DFT results

Calculations on ordered Mn3In0.5Ga0.5C [Fm-3m] (ε_[001] = -1%, uniaxial) with AM05 yield a density of states within about 0.2 eV of the Fermi level of 1.257 states/eV per atom, a spin polarisation near the Fermi level of -18.30 % and a largest spin moment on one atom of 2.554 μB.